NaSr3SbO6 in R-3c, interstitial O by DFT (r2SCAN) => binding energy of a single interstitial O atom -0.92 eV, partial atomic volume of a single added O atom 12.1 Å3, change in total magnetic moment of the cell on adding one O atom 0.00 μ_B